Calculations on Al on Ga's site with added H near the interface of amorphous Al2O3 on amorphous InGaZnO4 (2.6 Å into the amorphous InGaZnO4 from interface 2) with HSE (remark: one site in one model; includes a wider rearrangement of the stack; not checked against measurements) yield an E_B, positive when bound, relative to interstitial H 4.7 Å deep in amorphous InGaZnO4, E_F = E_VBM of amorphous InGaZnO4 of -0.02 eV, an E_b(H) referenced to H interstitial 4.7 Å inside a-InGaZnO4, bound > 0, E_F = midgap of a-InGaZnO4 of -0.02 eV and a binding energy (positive if bound) relative to interstitial H 4.7 Å into the amorphous InGaZnO4, Fermi level at the CBM of amorphous InGaZnO4 of -0.02 eV.